* IrRhO4 in Cmmm, no. 65: revPBE (remark: doubtful: it includes the strain energy of another functional's geometry) enthalpy of formation -0.66 eV per atom